Task: estimate the ωB97M-V//r2SCAN+rVV10 result for the etch step (*O)2SiF2 + HCOOH(g) → (*O)SiF2(OCHO) + *OH (HCOOH breaking the Si-O back bond) on hydroxylated α-quartz SiO$_2$(0001) with 9.7 geminal silanols per nm² (lateral cell area of 1.44 nm²) (remark: r2SCAN+rVV10 missed its lab check on barriers).
Answer: activation barrier relative to the adsorbed state 1.84 eV, transition-state energy relative to the separated reactants 1.16 eV and backward reaction barrier 0.53 eV

Q: What does RPBE//r2SCAN+rVV10 give for the reaction SnH2* → SnH* + H* (decomposition of an adsorbed fragment; the group's H moves to a surface Si atom that is bonded to its site) bridging neighbouring atoms of two dimers in one row (Si and Si) on otherwise unpassivated Si(001)-(2×1) (2.36 nm² slab cell) (remark: r2SCAN+rVV10 missed its lab check on barriers; a state with two lone dangling bonds may have a lower, spin-polarized form)?
A: The reaction barrier is 0.37 eV and the backward reaction barrier is 0.99 eV.